Calculated properties

At the r2SCAN level, the 119Sn Mössbauer spectrum of ScMn6GaSn5 (space group P-6m2) shows a mean IS (vs. CaSnO3 or SnO2) of 1.90 mm/s.

At the r2SCAN level, the 119Sn nuclear gamma resonance (NGR) spectrum of Ir4Sn3Y2Zn (space group P-4m2) shows a mean IS (vs. CaSnO3 or SnO2) of 1.44 mm/s.

At the r2SCAN level, the 119Sn nuclear gamma resonance (NGR) spectrum of Rh4SbSn3Sr2 (space group P-4m2) shows a mean IS (vs. CaSnO3 or SnO2) of 1.74 mm/s.

At the r2SCAN level, the 119Sn Mössbauer spectrum of SrCaSn6 (space group P-6m2) shows a mean IS (vs. CaSnO3 or SnO2) of 2.56 mm/s.

According to r2SCAN+rVV10, the 119Sn Mössbauer spectrum of MgSn3Te4 (space group P4/mmm) has a mean IS (vs. CaSnO3 or SnO2) of 3.50 mm/s.